Calculated properties

[PET-OMat-S (machine-learned potential)] ordered NbW0.5Mo0.5C2 [P3m1] (remark: without LO-TO splitting): top zone-centre optical mode = 722 cm^-1
[DFT-PBEsol] InAl3P2Sb2 [R3m] (remark: without LO-TO splitting): top zone-centre optical mode = 423 cm^-1
[DFT-PBEsol] WTa2N3 [P-6m2] (remark: without LO-TO splitting): top zone-centre optical mode = 587 cm^-1
[DFT-PBEsol] NbZrLaN3 [P2_1/m] (remark: without LO-TO splitting): top zone-centre optical mode = 606 cm^-1
[PET-OMAD-S (machine-learned potential)] PdIrRu [P3m1] (remark: without LO-TO splitting): top zone-centre optical mode = 246 cm^-1
[PET-OMat-S (machine-learned potential)] BiCsN [C2/m] (remark: doubtful: it relaxed to a cell whose proportions differ from the given one's by over 8%; without LO-TO splitting): top zone-centre optical mode = 2065 cm^-1
[DFT-PBEsol] Cu2SiSe3 [Cmc21] (remark: without LO-TO splitting): top zone-centre optical mode = 420 cm^-1
[PET-OMat-S (machine-learned potential)] TiCoNiZn [I-4m2] (remark: without LO-TO splitting): top zone-centre optical mode = 274 cm^-1
[SevenNet-l3i5 (machine-learned potential)] Cs2TeO2F4 [C2/m] (remark: without LO-TO splitting): top zone-centre optical mode = 789 cm^-1
[DFT-PBEsol] CaMgAg5 [I-4m2] (remark: without LO-TO splitting): top zone-centre optical mode = 292 cm^-1
[DFT-PBEsol] Pt3BaAs [Cmcm] (remark: without LO-TO splitting): top zone-centre optical mode = 230 cm^-1
[SevenNet-0+D3(BJ) (machine-learned potential)] AgCaF4 [I4_1/a] (remark: without LO-TO splitting): top zone-centre optical mode = 446 cm^-1
[MACE-MPA-0 (machine-learned potential)] Pb2RuKO6 [P2_1/c] (remark: doubtful; without LO-TO splitting): top zone-centre optical mode = 555 cm^-1
[SevenNet-0 (machine-learned potential)] Ti5Fe4Ga [P4/mmm] (remark: without LO-TO splitting): top zone-centre optical mode = 288 cm^-1
[MACE-MPA-0 (machine-learned potential)] VTiO4 [I4_1md] (remark: without LO-TO splitting): top zone-centre optical mode = 739 cm^-1
[PET-OMAD-S (machine-learned potential)] Ga2Mg6N [Fm-3m] (remark: without LO-TO splitting): top zone-centre optical mode = 485 cm^-1
[optPBE-vdW] ScY2Mg [P4/mmm] (remark: without LO-TO splitting): top zone-centre optical mode = 208 cm^-1
[PET-OMat-S (machine-learned potential)] Nb6C5N [P-31m] (remark: without LO-TO splitting): top zone-centre optical mode = 698 cm^-1
[PET-OMat-S (machine-learned potential)] In3AuCo [P3m1] (remark: without LO-TO splitting): top zone-centre optical mode = 180 cm^-1
[MACE-MPA-0 (machine-learned potential)] Cu2Sr3O5 [Immm] (remark: without LO-TO splitting): top zone-centre optical mode = 476 cm^-1
[DFT-PBEsol] Sn4CaSe6 [Cmm2] (remark: without LO-TO splitting): top zone-centre optical mode = 208 cm^-1
[DFT-PBEsol] PbBaCl4 [P4/mmm] (remark: without LO-TO splitting): top zone-centre optical mode = 202 cm^-1
[PET-OMat-S (machine-learned potential)] In3NiPd [P-3m1] (remark: without LO-TO splitting): top zone-centre optical mode = 206 cm^-1
[DFT-PBEsol] InAg3La3 [P-1] (remark: doubtful: it relaxed to a cell whose proportions differ from the given one's by over 8%; without LO-TO splitting): top zone-centre optical mode = 175 cm^-1
[MACE-MPA-0 (machine-learned potential)] WV9 [P2_1/m] (remark: without LO-TO splitting): top zone-centre optical mode = 276 cm^-1
[MACE-MPA-0+D3(BJ) (machine-learned potential)] PbMgBr4 [P2/m] (remark: without LO-TO splitting): top zone-centre optical mode = 231 cm^-1
[SevenNet-l3i5+D3(BJ) (machine-learned potential)] NbVO5 [P4/nmm] (remark: without LO-TO splitting): top zone-centre optical mode = 950 cm^-1
[EAM (force field)] ordered MgZr0.5Ti0.5 [P4mm] (remark: doubtful: it relaxed to a cell whose proportions differ from the given one's by over 8%; without LO-TO splitting): top zone-centre optical mode = 291 cm^-1
[EAM (force field)] Ti3W4 [Fmm2] (remark: without LO-TO splitting): top zone-centre optical mode = 282 cm^-1
[DFT-PBEsol] MgCa4 [I4/m] (remark: without LO-TO splitting): top zone-centre optical mode = 183 cm^-1
[PET-OMAD-S (machine-learned potential)] AuCaAs [P6_3mc] (remark: without LO-TO splitting): top zone-centre optical mode = 221 cm^-1
[PET-OMAD-S (machine-learned potential)] TaAu2Cu [P4mm] (remark: without LO-TO splitting): top zone-centre optical mode = 211 cm^-1